DFT results

r2SCAN+rVV10 run on TiSnO4 (Cmm2) finished: density ρ = 5.69 g/cm³, formation energy ΔEcp relative to the most competing phases = 22 meV atom⁻¹, atomization energy per atom = 5.94 eV atom⁻¹
r2SCAN run on BaPt2SnBi (P21/m) finished: compression modulus = 85 GPa
r2SCAN run on chromium gallium carbide (#194) finished: compression modulus = 143 GPa [experiment: bulk modulus = 188 GPa (MAX phase)]
phonons alone in r2SCAN, at 300 K run on ZrGeSi (#15) finished: electron mean free path λ at room temperature (r2SCAN) = 9.6 nm
r2SCANh run on hexagonal InGaO3 (P63/mmc) finished: calculated lowest direct bandgap = 3.39 eV, calculated energy gap including spin-orbit interaction = 3.16 eV, density ρ = 6.78 g/cm³, formation energy ΔEcp relative to the most competing phases = -2 meV atom⁻¹ [experiment: InGaO3 (β-Ga2O3 type, C2/m): band gap = 3.3 eV (approximate)]
r2SCAN+DMFT at 600 K with a fixed double counting, paramagnetic, with an assumed rate for phonons run on GdCo3Si2 (Imma) (remark: with mostly assumed scattering) finished: DMFT resistivity at 600 K = 96 micro-ohm cm, DMFT Seebeck coefficient at 600 K = -1.6 μV K⁻¹
r2SCANh run on barium pentatitanate (#14) finished: heat of formation = -3.4 eV atom⁻¹
r2SCAN run on InAl2F9 (#150) finished: V/N = 12 Å3/atom
HSE06+D3 run on P4S3 (Pnma) finished: calculated lowest direct bandgap = 2.83 eV, density ρ = 2.29 g/cm³, formation energy ΔEcp relative to the most competing phases = 23 meV atom⁻¹ [experiment: P4S3 (phase not stated): density = 2.03 g/cm³ (290 K, orthorhombic)]
r2SCAN+rVV10 run on Ag2HgSiTe2Se2 (#5) finished: compression modulus = 35 GPa
r2SCAN run on ZnSnSbP (#9) finished: compression modulus = 59 GPa
r2SCAN run on Ca2FeO3Cl (P4/nmm) (remark: without LO-TO splitting) finished: highest-frequency Γ mode without LO–TO splitting = 690 1/cm
r2SCAN run on Zr4Os2N (#227) finished: Ep,mid/Ep,max of the three principal plasma energies = 1, planar-surface αs = 42 %, light transmittance τv of a layer of thickness 10 nm under daylight illumination = 17 %, LSPR quality factor −ε′/ε″ (λ = 633 nm) = 0.00, 633 nm reflectivity = 55 %, ΔR between polarizations at 633 nm = 0 points
r2SCAN run on Sr4Zn3Ge (#25) finished: ρ(300 K) for 8 nm × 8 nm wire (r2SCAN, SOC-corrected where applicable) = 46.6 micro-ohm cm, electron transport relaxation time τtr at room temperature (Drude model, r2SCAN, incl. any SOC correction) = 11.1 fs, Ziman resistivity ρe-ph at T = 77 K (r²SCAN plus SOC correction, if any) = 12.82 micro-ohm cm, plasma frequency (r2SCAN, with any SOC correction) = 2.69 eV, temperature coefficient of the phonon-limited resistivity at room temperature (r2SCAN, with any spin-orbit correction) = 0.344 % per K, resistivity anisotropy ρ_max/ρ_min (r2SCAN, with any spin-orbit correction) = 8.19
PBEsol run on manganese aluminum boride MAB phase finished: compression modulus = 240 GPa
Boltzmann equation in r2SCAN, with Fe's mass set to 101.1 run on strontium ferrate(VI) (#88), temperature: 300, mass of: Fe, mass: 101.1 (remark: without scattering by spins) finished: directionally averaged κL at room temperature from the r2SCAN phonon BTE with one element's mass altered = 1.89 W m-1 K-1, r2SCAN Boltzmann-transport lattice thermal conductivity κl along the best-conducting direction at room temperature after mass substitution on one element = 2.17 W m-1 K-1, lowest directional κL at room temperature (r2SCAN, phonon BTE, mass of one element altered) = 1.32 W m-1 K-1, κL,max/κL,min at room temperature (r²SCAN, BTE, mass of one element modified) = 1.64, r2SCAN BTE isotope-pure κph at room temperature, averaged over directions, with one element assigned a different mass = 1.89 W m-1 K-1, a-axis lattice thermal conductivity κ_lat at room temperature with mass substitution on one element (r2SCAN, phonon BTE) = 2.17 W m-1 K-1